Calculated properties

We ran rev-vdW-DF2 on AlI<sub>4</sub> adsorbate on D0₂₃-type ZrAl<sub>3</sub>(110), Al termination (remark: some starts fell apart, so it may be short-lived) and found that its minimum bond length from adsorbed-species iodine to surface aluminum is 2.88 Å and its r<sub>max</sub>(Al–I), adsorbate-internal bonds is 2.62 Å.